{"compound": "NiCaSi₂", "space_group": "#194", "method": "AM05", "formation energy [eV/atom]": -0.63}
{"compound": "CsK2OCl", "space_group": "P4/mbm", "method": "r2SCAN meta-GGA", "formation energy [eV/atom]": -1.55}
{"compound": "Hf₄C₂SbTe", "space_group": "#187", "method": "rVV10", "formation energy [eV/atom]": -0.72}
{"compound": "Cu₄Au", "space_group": "#139", "method": "MS-B86bl", "formation energy [eV/atom]": 0.00}
{"compound": "Rh₂BaGeP", "space_group": "#107", "method": "BEEF-vdW", "formation energy [eV/atom]": -0.88}
{"compound": "Tl₃CuSb₂Te₂", "space_group": "#115", "method": "WC", "remark": "doubtful: it includes the strain energy of another functional's geometry", "formation energy [eV/atom]": 0.05}
{"compound": "ordered YSe₀.₇₅S₀.₂₅", "space_group": "#221", "method": "r2SCAN-L", "formation energy [eV/atom]": -1.94}
{"compound": "Ba₂AsI", "space_group": "#160", "method": "DFT (PBEsol)", "formation energy [eV/atom]": -1.55}